| Compound | Space group | System | Theory | Result |
|---|---|---|---|---|
| Pt$_{5}$Cu$_{2}$Ge | Cmmm | - | r²SCAN | rigidity modulus 64 GPa; Young's modulus 177 GPa |
| LaPd6Sn4 | P-6m2 | - | r²SCAN | principal plasma energy ratio ħω_p,mid/ħω_p,max 0.82; α$_{sol}$ (flat surface) 42 %; visible light transmission (VLT) at 10 nm film thickness 29 %; plasmonic figure of merit −ε′/ε″ at 633 nm 0.04; reflectance (633 nm) 52 %; polarization contrast in reflectance at 633 nm 10 points |
| Cs2Se5 | P212121 | - | r²SCAN+rVV10 | calculated density 4.52 g cm⁻³; energy relative to the most stable decomposition products -9 meV per atom; cohesive energy 2.90 eV/atom |
| potassium heptafluoroprotactinate(V) | C2/c | - | TASK | theoretical offset of the lowest direct gap above the band gap from the TASK meta-GGA 0.00 eV |
| Fe$_{5}$(PO$_{4}$)$_{4}$ | P-1 | - | HSE06, on the structure from r²SCAN+U | high-frequency dielectric constant ε$_{∞}$ 3.33 |
| LiMg$_{2}$GaSe$_{4}$ | I-42m | - | r²SCAN+rVV10 | E$_{f}$ -1.24 eV/atom |
| Cr$_{3}$B$_{2}$ | P4/mbm | - | r²SCAN | atomic volume 8.9 Å3/atom |
| Hf4ZrN4 | I4/m | - | r²SCAN | E$_{f}$ -1.72 eV/atom |
| PdP$_{2}$O$_{6}$ | Pmna | - | r²SCAN+rVV10 | calculated density 3.76 g cm⁻³; energy relative to the most stable decomposition products -34 meV per atom; cohesive energy 5.06 eV/atom |
| Ta$_{8}$Mn | I4/mmm | (100)-oriented surface, non-spin-polarized | r²SCAN | surface energy per unit area 2.71 J m⁻² |
| SmPtGe$_{2}$ | Immm | - | r²SCAN, from the optical spectrum | Drude plasma frequency 3.48 eV |
| Sc$_{4}$BiS$_{2}$ | Cmcm | - | r²SCAN | bulk elastic modulus 88 GPa |